DFT results

ordered Si0.5Ge0.5 (space group No. 51), v_Si× center, supercell of 32 atoms, under silicon-rich conditions; PW91 (remark: doubtful: it includes the strain energy of another functional's geometry); defect formation energy: 2.87 eV
Al3 Cu2(0001) slab (space group No. 164), d_slab = 5.0 Å; DFT-PBEsol; surface energy: 1.30 J/m2
Ag1 Co1(11-20) slab (space group No. 166), d_slab = 9.5 Å; DFT-PBEsol; work function: 4.30 eV
L12 Fe3Ge(111) slab, d_slab = 8.3 Å; MACE-MPA-0 (machine-learned potential); surface energy: 1.62 J/m2
ordered MnSe0.5Te0.5 (space group No. 187); hybrid DFT (HSE06); largest spin moment on one atom: 4.296 μB
L12 Ti3Al; EAM (force field); energy of mixing from Al and Ti in the Fm-3m structure: -296.1 meV/atom
L12 NiPt3 (space group Pm-3m); MACE-MPA-0 (machine-learned potential); shear modulus (Hill average): 75.51 GPa; Young's modulus (Hill average): 205.0 GPa; energy of mixing from Pt and Ni in the Fm-3m structure: -62.39 meV/atom
tetragonal GeAs(100) slab, d_slab = 13.1 Å; AM05 (remark: doubtful: it includes the strain energy of another functional's geometry); surface energy: 0.65 J/m2
2H-NbS2, 2D sheet, 1-layer slab; rev-vdW-DF2; work function: 6.27 eV
LaYO3 (space group P3m1), (11-20) surface, 3.8 Å film; DFT-PBEsol; surface energy: 1.03 J/m2
TiGeO4 (space group Cmmm); DFT (LDA); computed band gap: 1.06 eV
ordered Cs0.25Rb0.75H (space group No. 221); DFT-PBEsol; hole mass (harmonic mean over directions): 0.721 m_e; shear modulus (Hill average): 8.49 GPa; Young's modulus (Hill average): 20.52 GPa; highest zone-centre vibration of the computed cell: 594.3 cm⁻¹; energy of mixing from RbH and CsH in the Fm-3m structure: 9.308 meV/atom; Poisson's ratio (Hill average): 0.208
Sb1 Sc1 Se2 Te1 (space group No. 160), 2D sheet, 2 monolayers; PBE+D3(BJ); mean distance to the nearest neighbour: 2.803 Å; height between the outermost atoms: 16.40 Å; mean spacing of the layers: 9.625 Å
Mo1 S2 Se2 W1 (space group No. 8), 2D sheet, 2 monolayers; GLLB-SC; hole mass (harmonic mean over directions): 1.119 m_e
Co1 Fe1 Ni1(100) slab (space group No. 44), d_slab = 6.0 Å; DFT (LDA); work function: 4.75 eV
B4 Co1 Cr1 Fe1 Mo3 (space group No. 6); DFT-PBE; net moment: 0.22 μB/atom